Calculated properties

According to r²SCAN+rVV10//rev-vdW-DF2, SiCl3(a) → SiCl2(a) + Cl(a) on the Cu(111) facet (remark: not checked against measurements) has a ΔEr (each adsorbed species calculated separately) of -0.22 eV. According to rev-vdW-DF2//r²SCAN+rVV10, the reaction HfCp2Cl2 → Hf(C5H5)2Cl* + Cl* (HfCp2Cl2 = dichlorobis(cyclopentadienyl)hafnium) at a full inhibitor layer of (dimethylamino)trimethylsilane (bound by SiMe3(NMe2) → SiC5H14N* + ½ H2; 2.0 per nm²) on clean (110) surface of tungsten (1.48 nm² of surface per supercell) (remark: not checked against measurements; a product has no bond to the surface, and might desorb; the inhibitors move aside, over an unknown barrier) has a reaction energy from the separated reactants to the adsorbed products of 0.05 eV. According to RPBE//rev-vdW-DF2, the reaction MoO2F2* + H* → MoO2F* + HF* on the Mo(110) surface (remark: this method puts whole depositions too far uphill) has a ΔEr (each adsorbed species calculated separately) of 1.30 eV. At the HSE06-D3(BJ)//r²SCAN+rVV10 level, the reaction Ru(dmbd)(CO)3 → Ru(dmbd)(CO)2* + CO (Ru(dmbd)(CO)3 = tricarbonyl(2,3-dimethylbutadiene)ruthenium) at a full inhibitor layer of acetic acid (bound by AcOH + OH* → C2H3O2* + H2O; 0.7 per nm²) on methylated amorphous SiO2 with 2.8 Si-CH3/nm² and 1.4 OH/nm² (model of SiOCH) (1.45 nm² of surface per supercell) (remark: not checked against measurements; one patch of a glass that a learned potential made; the slab may have a lower form) shows a reaction energy from the separated reactants to the adsorbed products of 0.89 eV and a ΔEr for non-interacting reactants going to non-interacting products of 1.16 eV.